crystal  space group  case  method  result
Br2Ge3I4  P-3m1, trigonal  +2% biaxial strain in the (0001) plane  GW (G0W0 from PBEsol)  theoretical min. direct gap 2.188 eV
zinc indium aluminum oxide Zn2InAl3O8  Cm, monoclinic  -1% uniaxial strain along [100]  PBEsol+D3(BJ)  electron effective mass 0.29 m₀